Calculated properties

Compound  Symmetry  Case  Theory  Remark  Result  experimental value
orthorhombic RbKLi2Cd2Te4  C222, #21  -  DFT-r2SCAN  -  V/N 32.1 A^3/atom  -
TiCr2AlC2  P63/mmc  +2% uniaxial strain along [0001]  DFT-PBEsol  -  magnetization M 0.19 Bohr magnetons per atom  -
orthorhombic TiCo3CuAl  Amm2, #38  -  PBEsol+SOC  doubtful: the result may owe much to the strain of another method's geometry  density of states within about 0.2 eV of the Fermi energy 1.204 states/eV per atom; largest local magnetic moment (spin contribution) 1.358 Bohr magnetons  -
V2GaGe  P63/mmc  -  DFT-PBEsol  -  E_f 0.07 eV per atom  -
orthorhombic Cd2Pb3S3Se2  Imm2, #44  -  LDA (VWN)  -  hole effective mass (harmonic mean over directions) 1.657 m_0  -
orthorhombic Cu2ZnSnS4  Fmm2, #42  -  evGW0@r2SCAN  -  calculated Eg 0.72 eV  -
orthorhombic Rb2AuBi  Cmcm, #63  -  M11-L  -  calculated min. direct gap 1.155 eV  -
rhombohedral MgPb4Se5  R-3m, #166  -  MACE-MPA-0 (machine-learned potential)  -  elastic tensor component C44 32.26 GPa; Poisson's ratio from the Hill-averaged bulk and shear moduli 0.300; polycrystalline P-wave velocity 3.212 km s⁻¹; transverse elastic wave velocity in the polycrystal 1.716 km s⁻¹; elastic-constant Debye temperature TD 187.3 K  -
Mg2MnIBr5  Cm  spins alternating (110) planes  DFT-r2SCAN  -  largest local magnetic moment (spin contribution) 4.594 Bohr magnetons  -
orthorhombic Hf2SnGeO8  Cmmm, #65  -  evGW0@PBEsol  -  calculated Eg 3.94 eV  -
orthorhombic BeZnPb2As4  Fmm2, #42  -  DFT-PBEsol  -  calculated Eg 0.00 eV  -
tetragonal Al3PAs2  I-4m2, #119  at the lattice parameters of Ga3PAs2  SevenNet-0+D3(BJ) (machine-learned potential)  -  lowest optical phonon frequency at Γ (imaginary shown as negative) 98.49 cm⁻¹  -
monoclinic Na6CdSn2  C2/m, #12  -3% equibiaxial strain in (100)  DFT-r2SCAN  -  density of states within about 0.2 eV of the Fermi energy 0.113 states/eV per atom; total energy per atom referenced to zero strain 7.543 meV per atom; mean in-plane stress σ∥ (positive = tensile) -1.295 GPa  -
monoclinic Bi8TeSe3P2  Pm, #6  -  rev-vdW-DF2  -  V/N 29.2 A^3/atom  -
Ni6Mn5Fe  C2/m  -  DFT-HSE06  doubtful: it relaxed to a cell whose proportions differ from the given one's by over 8%  magnetization M 2.36 Bohr magnetons per atom  -
TiMoS2Te2  P-6m2  +2.25% biaxial strain in the (0001) plane, other dimensions held  DFT (LDA)  doubtful: the smearing may have much effect on the result  magnetization M 0.00 Bohr magnetons per atom  -
tetragonal HfNb2In  P4/mmm, #123  -  DFT (LDA)  -  V/N 18.4 A^3/atom  -
orthorhombic BaAg2MnSe4  I222, #23  at the lattice parameters of BaAg2MnS4  DFT-r2SCAN  -  density of states within about 0.2 eV of the Fermi energy 0.345 states/eV per atom; spin polarization near the Fermi level 59.60 %; largest local magnetic moment (spin contribution) 3.616 Bohr magnetons  -
trigonal La9Co2NiBi3  P-3m1, #164  under uniaxial strain of -2.4% in the [1-100] direction  DFT-r2SCAN  -  mean transverse strain ε_trans 0.966 %  -
trigonal Ti2TaV3C4  P-3m1, #164  at 12 gigapascals  r2SCAN+rVV10  -  magnetization M 0.23 Bohr magnetons per atom  -
monoclinic Y6ScGaN8  P2/m, #10  -  PET-OMAD-S (machine-learned potential)  -  E_f -1.63 eV per atom  -
Pb4H6Cl10Si4  P-1  at 1.5 GPa  HSE06+D3  -  longest center-to-vertex distance in the Pb coordination polyhedron 1.760 Å; volumetric change -17.19 %  -
Nb2MoRu  P4/mmm  -  RPA@r2SCAN  -  E_f -0.25 eV per atom  -
cubic UAuCu4  F-43m, #216  under uniaxial strain of +0.8% in the [001] direction  DFT-PBEsol  not the ground state  calculated Eg 0.00 eV  unstrained UAuCu4 (AuBe5 type, F-43m): band gap = 0 eV (a metal, no gap)